First-principles data

formula & space group & theory & remark & energy of mixing from ScAg3As2O8 and ScAg3P2O8 in the C2/m structure [meV/atom] \\
\hline
ScAg$_3$AsPO$_8$ & Cm & WC & doubtful: it includes the strain energy of another functional's geometry & 4.417 \\